Calculated properties

| compound | space group | theory | result |
|---|---|---|---|
| Y2PdCu3Ga4 | P-4m2 | r2SCAN | shortest Cu–Ga bond length 2.37 Å; shortest Pd–Ga bond length 2.47 Å; shortest Y–Cu bond length 3.12 Å |
| monoclinic MgZr5In6 | C2/m | r2SCAN | shortest Mg–Zr bond length 3.06 Å; shortest Zr–In bond length 3.08 Å; closest In–In contact distance 3.11 Å |